Computed values

[PBEsol] LaTaO4 (lanthanum orthotantalate) (space group I-4m2, no. 119), +1% uniaxial deformation along [110]: average transverse strain = -0.416 %
[PBE] Co6WTa (space group P4/mmm, no. 123), -2.4% uniaxial deformation along [110]: average transverse strain = 0.607 %
[PBE] ordered Sc0.4In0.4Al0.2N (space group I4mm, no. 107), +1.6% uniaxial deformation along [001]: average transverse strain = -0.423 %
[PBEsol] CoMnEuAs2 (space group I-4m2, no. 119), +2.4% uniaxial deformation along [110]: average transverse strain = -0.815 %
[PBE] Ti2CaSr2O7 (space group I4mm, no. 107), -0.75% uniaxial deformation along [001]: average transverse strain = 0.199 %
[PBE+D3(BJ)] trigonal Se (space group P3221), -4.5% uniaxial strain along [1-100]: average transverse strain = 1.295 %
[PBE+D3(BJ)] ScSbSe2Te (space group R3m), +2.25% uniaxial strain along [1-100]: average transverse strain = -0.616 %
[PBE] HfZrO4 (space group P-4m2), +3% uniaxial strain along [110]: average transverse strain = -0.520 %
[PBEsol] ordered In0.5Al0.5P (space group P-4m2, no. 115), +1% uniaxial deformation along [001]: average transverse strain = -0.343 %
[LDA] PbCsFBr2 (space group P4/mmm, no. 123), -1.5% uniaxial deformation along [110]: average transverse strain = 0.611 %
[PBEsol] hexagonal-diamond germanium, +0.5% uniaxial deformation along [11-20]: average transverse strain = -0.101 %
[r2SCAN] In4Ag3 (space group I4/mmm, no. 139), +0.75% uniaxial deformation along [001]: average transverse strain = -0.343 %
[PBEsol] ordered MgS0.5Se0.5 (space group P-4m2, no. 115), +1.6% uniaxial deformation along [001]: average transverse strain = -0.661 %
[PBE] NiPd (space group P-3m1), -0.75% uniaxial strain along [1-100]: average transverse strain = 0.271 %
[PBEsol] InGaZnO4 (indium gallium zinc oxide) (space group R3m, no. 160), -3% uniaxial deformation along [0001]: average transverse strain = 1.053 %
[PBE] Ti6GaBSb (space group P-6), +0.5% uniaxial strain along [0001]: average transverse strain = -0.132 %
[rev-vdW-DF2] Cd3SnSe2Te2 (space group P4mm, no. 99), -1.6% uniaxial deformation along [110]: average transverse strain = 0.408 %
[PBEsol] V3Al3N8 (space group P-6, no. 174), -0.8% uniaxial deformation along [1-100]: average transverse strain = 0.298 %
[PBEsol] AlGaInN3 (space group P3m1, no. 156), +1.2% uniaxial deformation along [0001]: average transverse strain = -0.284 %
[PBE] SrRuO3 (monostrontium ruthenate) (space group I4/mcm, no. 140), +3% uniaxial deformation along [110]: average transverse strain = -0.732 %
[PBE] MoNbN2 (space group P63/mmc, no. 194), +2.4% uniaxial deformation along [0001]: average transverse strain = -0.523 %
[PBE] NiSnAs2 (space group R3m), +2% uniaxial strain along [11-20]: average transverse strain = -0.771 %
[PBEsol] AgAlS2 (silver thioaluminate) (space group P3m1, no. 156), +1% uniaxial deformation along [1-100]: average transverse strain = -0.256 %
[PBEsol] rutile VO2 (space group P42/mnm), -1% uniaxial strain along [001]: average transverse strain = 0.278 %